DFT results

According to r2SCAN meta-GGA, Ca2IrPd3Ge4 (space group P-4m2) has a magnitude of e²qQ/h at the Ir site of 11.3 MHz and a highest nuclear quadrupole resonance frequency of iridium of 5.66 MHz. According to r2SCAN meta-GGA, Ir1 O4 Pb1 Tl1 (space group Imma) has a magnitude of e²qQ/h at the Ir site of 141 MHz and a highest nuclear quadrupole resonance frequency of iridium of 72.7 MHz.